Computed values

[r²SCAN+rVV10] CrI3 [P-31m], neutral H interstitial, 24-atom cell, Cr-rich: defect formation energy = 1.24 eV
[r2SCAN] NbFe2Pd9 [P4/mmm], neutral interstitial B atom (B_i), 48-atom cell, from the pure elements (remark: not the ground state; doubtful: it includes the strain energy of another functional's geometry): defect formation energy = 0.50 eV
[r²SCAN+D3(BJ)+SOC] ordered Sn0.5Si1.5GeC [C2], neutral Si vacancy (VSi) (site 2 of 2), 32-atom cell, from the pure elements (remark: doubtful: it includes the strain energy of another functional's geometry): defect formation energy = 3.22 eV
[r2SCAN] ordered In1.5Al0.5NP [P3m1], neutral P vacancy (VP) (next to 3 Al and 1 In), 32-atom cell, from the pure elements: defect formation energy = 3.70 eV
[r2SCAN] GeSi7 [P-4m2], neutral Ge-on-Si antisite (site 1 of 4), 64-atom cell, Ge-rich: defect formation energy = 0.04 eV
[LAK] Zr3FeAl3Si2 [P31m], neutral Fe-on-Zr antisite, 27-atom cell, from the pure elements (remark: doubtful: it includes the strain energy of another functional's geometry): defect formation energy = 1.91 eV
[PBEsol] Cd5HgSSe5 [R3], neutral Se vacancy (VSe) (site 3 of 3), 24-atom cell, from the pure elements: defect formation energy = 2.28 eV
[HSE06] Sr8ZnBi5 [I-4], neutral Sr interstitial, 28-atom cell, from the pure elements (remark: doubtful: it includes the strain energy of another functional's geometry): defect formation energy = 1.36 eV
[PET-MAD-S 1.6 (machine-learned potential)] TaNb6Pd [I4/mmm], neutral Nb-on-Pd antisite, 32-atom cell, from the pure elements: defect formation energy = 0.13 eV
[r2SCAN] Y3N2 [R-3m], neutral N interstitial, 35-atom cell, N-rich: defect formation energy = -3.39 eV
[PET-OMat-S (machine-learned potential)] TiMoSi2C4 [P3m1], neutral C-on-Si antisite (site 2 of 2), 32-atom cell, from the pure elements: defect formation energy = 3.85 eV
[LDA] InAl5P2As4 [Pm], neutral As vacancy (VAs) (site 2 of 4), 24-atom cell, from the pure elements (remark: doubtful: it includes the strain energy of another functional's geometry): defect formation energy = 2.73 eV
[HSE06] ordered Ga0.5Al0.5P0.75Sb0.25 [C2], neutral P-on-Al antisite defect (PAl), 32-atom cell, from the pure elements (remark: doubtful: it includes the strain energy of another functional's geometry): defect formation energy = 3.11 eV
[PBEsol] PtTiNb2S8 [P3m1], neutral Pt-on-S antisite defect (PtS) (site 2 of 8), 36-atom cell, from the pure elements (remark: doubtful: it includes the strain energy of another functional's geometry): defect formation energy = 2.49 eV
[HSE06] PdZrMoSe6 [Cm], neutral B interstitial, 27-atom cell, from the pure elements (remark: doubtful: it includes the strain energy of another functional's geometry): defect formation energy = 1.24 eV
[r2SCAN] LaY3Pd12 [P4/mmm], neutral Pd vacancy (VPd) (site 3 of 5), 32-atom cell, from the pure elements: defect formation energy = 1.74 eV
[PBEsol] Zr3Co4Ge2Si2 [Immm], neutral Si vacancy (VSi), 33-atom cell, from the pure elements: defect formation energy = 4.20 eV
[rev-vdW-DF2] NbSnPtS6 [P3m1], neutral S vacancy (VS) (site 2 of 6), 36-atom cell, from the pure elements (remark: doubtful: it includes the strain energy of another functional's geometry): defect formation energy = 1.32 eV
[optB88-vdW] Rb2Zn2OS2 [C2/m], neutral interstitial S (S_i), 28-atom cell, from the pure elements (remark: doubtful: it includes the strain energy of another functional's geometry): defect formation energy = 1.04 eV
[PET-OMAD-S (machine-learned potential)] Nb3W3Mo2 [R-3m], neutral Mo-on-W antisite defect (MoW) (next to 6 Nb and 2 W), 32-atom cell, from the pure elements: defect formation energy = -0.16 eV
[r2SCAN] CrSnO4 [I-4m2], neutral Cr-on-Sn antisite defect (CrSn), 30-atom cell, from the pure elements: defect formation energy = -0.88 eV
[PBEsol] La3Pt7Ag2 [C2/m], neutral La vacancy (VLa) (20-fold site), 36-atom cell, from the pure elements: defect formation energy = 3.16 eV
[r²SCAN+rVV10] Cs3TeO4F [P-43m], neutral Te vacancy, 36-atom cell, from the pure elements: defect formation energy = 10.65 eV
[HSE06] AgAlSiTe4 [I-4], neutral interstitial Te (Te_i), 35-atom cell, from the pure elements (remark: doubtful: it includes the strain energy of another functional's geometry): defect formation energy = 2.05 eV